Calculated properties

At the r²SCAN level, Mg on Si's site next to vanadium (V, which isn't a vacancy) on Si's site in 4H-SiC in P63mc (4H polytype, charge +1, Cs symmetry, local vibrational mode: the 3rd highest of 4, mostly of atoms other than the defect's Mg, in a phonon gap) (remark: its lab check passed, but had no case like this) shows a harmonic vibrational frequency of 657 cm^-1 and an ω_harm (one ¹²C → ¹³C, 2.15 Å from defect Mg) of 652 cm^-1.